Simulation summary

When the (111) surface of Sr2Bi2ZnTi3O12 in Cmm2 is calculated with r2SCAN, the specific surface energy is 1.07 J m⁻².

We ran r2SCAN on a (10-11)-oriented surface of Be3 Ni2 Si1 in R3m (no spin) and found that its specific surface energy is 1.93 J m⁻².

We ran PBEsol on a (01-15)-oriented surface of CrB2 (chromium diboride) in R-3m (no spin) and found that its specific surface energy is 3.20 J m⁻².

We ran r2SCAN on a (010)-oriented surface of ZnGeN2 (zinc germanium nitride) in Pca21 and found that its specific surface energy is 1.82 J m⁻².

We ran r2SCAN on a (211)-oriented surface of B4 Nb1 Y1 in Pbam and found that its specific surface energy is 2.19 J m⁻².

When a (112)-oriented surface of C1 Mo2 Pr1 Si2 in P4/mmm is calculated with r2SCAN, the specific surface energy is 1.81 J m⁻².

We ran PBEsol on a (310)-oriented surface of Cd4 Na1 O4 in I4/m and found that its specific surface energy is 0.52 J m⁻².

We ran r2SCAN on the (104) surface of CaNiC in P42/mmc and found that its specific surface energy is 1.39 J m⁻².

We ran r2SCAN on the (010) surface of AlAs in Pbam and found that its specific surface energy is 0.82 J m⁻².

When a (001)-oriented surface of C3 Nb2 Sc2 in P4/mmm is calculated with r2SCAN, the specific surface energy is 1.43 J m⁻².

When the (110) surface of Tl2CuAuGe2Te6 in C2/c is calculated with r2SCAN, the specific surface energy is 0.15 J m⁻².

When the (311) surface of Sc8O7N in Fm-3m is calculated with r2SCAN, the specific surface energy is 1.37 J m⁻².

We ran r2SCAN+rVV10 on a (103)-oriented surface of La1 Pb4 Se6 Tl1 in I41/amd and found that its specific surface energy is 0.44 J m⁻².

We ran r2SCAN on a (201)-oriented surface of Ge2 N7 Nb1 Th2 in P-421m and found that its specific surface energy is 1.44 J m⁻².

When a (110)-oriented surface of Pd6 S8 Te1 in Fm-3m is calculated with r2SCAN+rVV10, the specific surface energy is 0.70 J m⁻².

We ran r2SCAN on a (10-10)-oriented surface of Ge1 La1 O6 Sb1 in P312 (remark: may be polar) and found that its specific surface energy is 1.40 J m⁻².

We ran PBEsol on the (10-12) surface of HfNb3C4 in P-3m1 and found that its specific surface energy is 2.71 J m⁻².

We ran r2SCAN on a (101)-oriented surface of H4 Li1 Pd3 in Pbam and found that its specific surface energy is 0.92 J m⁻².

When the (10-11) surface of K3NaMo2O8 in P-3m1 is calculated with r2SCAN+rVV10, the specific surface energy is 0.49 J m⁻².

We ran r2SCAN on the (10-14) surface of NaVO3 in R3c and found that its specific surface energy is 0.47 J m⁻².

When a (105)-oriented surface of La2 O2 Zn1 in I4/mmm is calculated with r2SCAN, the specific surface energy is 0.71 J m⁻².

We ran r2SCAN+rVV10 on the (012) surface of BaNbVO6 in Pmc21 and found that its specific surface energy is 0.87 J m⁻².

We ran r2SCAN on a (2-1-13)-oriented surface of Ga1 La1 O6 Pb1 Ti1 in R3 and found that its specific surface energy is 0.99 J m⁻².

We ran r2SCAN on a (311)-oriented surface of Fe3 Ni1 in P4/mmm and found that its specific surface energy is 2.53 J m⁻².

When the (001) surface of InSe in Cc is calculated with r2SCAN, the specific surface energy is 0.11 J m⁻².

We ran r2SCAN on a (10-10)-oriented surface of zirconium carbosulfide MAX phase in P63/mmc and found that its specific surface energy is 1.83 J m⁻².

We ran r2SCAN+rVV10 on a (01-18)-oriented surface of Na1 P1 S2 Sc2 in R-3m and found that its specific surface energy is 0.76 J m⁻².

We ran r2SCAN on a (0001)-oriented surface of Al1 In1 S3 in P61 (remark: perhaps lowered by a distortion) and found that its specific surface energy is 0.56 J m⁻².

When the (311) surface of SbBr4 in Fd-3m is calculated with r2SCAN+rVV10, the specific surface energy is 0.09 J m⁻².

We ran r2SCAN+rVV10 on the (100) surface of Cs2KTlF6 in Fm-3m and found that its specific surface energy is 0.42 J m⁻².

We ran r2SCAN+rVV10 on a (010)-oriented surface of Al1 Cs1 Fe1 H6 in C2/m (no spin) and found that its specific surface energy is 0.20 J m⁻².

When a (010)-oriented surface of Cs2 Ga1 O1 Rb1 S2 in P21/c is calculated with r2SCAN, the specific surface energy is 0.20 J m⁻².